Simulation summary

| crystal | space group | case | functional | result | measured |
|---|---|---|---|---|---|
| orthorhombic perovskite PbRuO3 | Pnma | - | PBEsol+DMFT at 600 K, paramagnetic | DMFT quasiparticle mass enhancement m*/m_b 2.1; Sommerfeld constant per formula unit calculated within DMFT 26.6 mJ/(mol K²); largest equal-time local moment ⟨m_z²⟩^(1/2) from dynamical mean-field theory (DMFT) 1.76 Bohr magnetons; largest PM-state long-lived site magnetic moment along one axis calculated with DMFT 1.0 Bohr magnetons; band gap of the paramagnetic state from DMFT 0.0 eV | - |
| trigonal intermetallic MoRu3Ga2 | P-3m1 | - | r²SCAN | ρ_calc 10.69 g/cm3; E_compound − E_competing phases 22 meV atom⁻¹; cohesive energy of the solid 5.30 eV atom⁻¹; density of states at the Fermi level 0.198 per eV per atom | - |
| α-lanthanum(III) sulfide | - | - | PBE | ρ_calc 4.93 g/cm3; E_compound − E_competing phases -52 meV atom⁻¹; cohesive energy of the solid 5.74 eV atom⁻¹ | density = 4.9 g/cm³ (α, pycnometry); La2S3 (phase not stated): cohesive energy = 6.04 eV per atom (heats of formation) |
| O1-CoO2 | P-3m1 | double counting: following, kelvin: 600 | PBEsol+DMFT at 600 K | proportion of states on the magnetic ions at the poorer edge of the DMFT band gap, defined as 0 if the gap is absent or set by a broad band 0.0 % | - |